Q: What does rev-vdW-DF2 give for the reaction Si2Cl6* → SiCl2SiCl3* + Cl* on Si-terminated NiSi2(111)?
A: The r(Si···Cl) of the scissile bond in the transition structure is 2.16 Å, the transition-state imaginary-mode wavenumber with immobile slab atoms, sign dropped is 62 cm-1, the transition-state net Bader charge of the adsorbate is -0.41 e and the ΔE_ZPE‡ for the forward reaction is -0.03 eV.

Task: estimate the rev-vdW-DF2 result for the reaction SiH2Cl* → SiH2* + Cl* on Si/Ti-terminated C54-TiSi2(131) (axes a < b < c).
Answer: r(Si···Cl) of the scissile bond in the transition structure 2.74 Å, transition-state imaginary-mode wavenumber with immobile slab atoms, sign dropped 109 cm-1, transition-state net Bader charge of the adsorbate -0.81 e and ΔE_ZPE‡ for the forward reaction -0.01 eV

Task: estimate the rev-vdW-DF2 result for the SiClCH2CHCH2* → SiCH2CHCH2* + Cl* step on the Ni-terminated δ-Ni2Si(100) slab (axes b < a < c).
Answer: r(Si···Cl) of the scissile bond in the transition structure 2.52 Å, transition-state imaginary-mode wavenumber with immobile slab atoms, sign dropped 31 cm-1, transition-state net Bader charge of the adsorbate -0.05 e and ΔE_ZPE‡ for the forward reaction -0.02 eV

Task: estimate the rev-vdW-DF2 result for the surface reaction SiCl2N(C(CH3)(NCH3))(CH3)(ads) → SiClN(C(CH3)(NCH3))(CH3)(ads) + Cl(ads) on IrSi(011) with Si termination (lattice parameters b < a < c).
Answer: r(Si···Cl) of the scissile bond in the transition structure 2.33 Å, transition-state imaginary-mode wavenumber with immobile slab atoms, sign dropped 35 cm-1, transition-state net Bader charge of the adsorbate 0.02 e and ΔE_ZPE‡ for the forward reaction -0.01 eV

Task: estimate the rev-vdW-DF2 result for the surface reaction SiCl3N(C(CH3)(NCH(CH3)2))(CH(CH3)2)(ads) → SiCl2N(C(CH3)(NCH(CH3)2))(CH(CH3)2)(ads) + Cl(ads) on NiSi(111) with Ni/Si termination.
Answer: r(Si···Cl) of the scissile bond in the transition structure 2.38 Å, transition-state imaginary-mode wavenumber with immobile slab atoms, sign dropped 121 cm-1, transition-state net Bader charge of the adsorbate -1.47 e and ΔE_ZPE‡ for the forward reaction 0.00 eV

Q: What does rev-vdW-DF2 give for the reaction SiH3Cl* → SiH3* + Cl* on Si-terminated tetragonal MoSi2(112) precovered with 12.1 O per nm² (1.24 nm² cell) (remark: the layer has a lower arrangement that the search missed; the surface itself rearranges; may include a further rebuilding of the surface)?
A: The r(Si···Cl) of the scissile bond in the transition structure is 2.52 Å, the transition-state imaginary-mode wavenumber with immobile slab atoms, sign dropped is 234 cm-1, the transition-state net Bader charge of the adsorbate is -0.24 e and the ΔE_ZPE‡ for the forward reaction is -0.04 eV.

Q: What does rev-vdW-DF2 give for the elementary step SiClCH3* → SiCH3* + Cl* at the Co/Si-terminated (100) surface of CoSi?
A: The r(Si···Cl) of the scissile bond in the transition structure is 2.74 Å, the transition-state imaginary-mode wavenumber with immobile slab atoms, sign dropped is 35 cm-1, the transition-state net Bader charge of the adsorbate is -0.10 e and the ΔE_ZPE‡ for the forward reaction is -0.02 eV.

Task: estimate the rev-vdW-DF2 result for the elementary step SiClF2* → SiF2* + Cl* at the Co/Si-terminated (110) surface of CoSi2 (remark: the saddle has no imaginary mode on a rigid slab).
Answer: r(Si···Cl) of the scissile bond in the transition structure 2.67 Å, transition-state net Bader charge of the adsorbate -0.31 e and ΔE_ZPE‡ for the forward reaction -0.02 eV